First-principles data

| compound | symmetry | case | method | remark | result |
|---|---|---|---|---|---|
| ordered In₀.₅Al₀.₅Sb | R3m, no. 160 | (112̄0) slab, t_film = 9.0 Å | DFT-PBE | doubtful: it includes the strain energy of another functional's geometry | surface energy γ 0.41 J/m² |
| ordered Cd₀.₈Zn₀.₂Te | Imm2, no. 44 | (100) slab, t_film = 9.2 Å | DFT-PBE | - | mean nearest-neighbour (NN) spacing 2.748 angstrom; distance between the top and bottom atomic planes of the slab 7.543 angstrom; shortest nearest-neighbor distance 2.622 angstrom |
| PtNiSi2 | - | (010) film, about 12 Å thick (on the ordered crystal's own axes), with Ir for the outermost Pt | DFT-PBE | - | N(E) within ~0.2 eV of EF 0.374 states/eV per atom |
| AlInS₄Zn | R3m, no. 160 | (112̄0) slab, t_film = 5.9 Å | hybrid DFT (HSE06) | doubtful: the cells may differ in a second way, such as a distortion that only some of them made, so their differences needn't come from the stated change | conduction band minimum below the vacuum level 4.24 eV |
| ordered InTe₀.₅Se₀.₅ | Cm, no. 8 | two-dimensional structure, 2-layer-thick film | PBEsol+D3 | doubtful | ionization potential 5.18 eV |
| PtS₂Se₂Sn | P2/m, no. 10 | - | PBE+D3(BJ) | - | atomic volume 21.5 Å³/atom |
| D019 Ti3Sn | P63/mmc | (0001) surface, 9.4 Å film | RPBE | - | N(E) within ~0.2 eV of EF 1.459 states/eV per atom |
| copper chromium disulfide | R3m, no. 160 | Sᵢ⁰, 28-atom simulation cell, with respect to the elemental phases | r2SCAN+rVV10 | - | ΔEf 1.78 eV |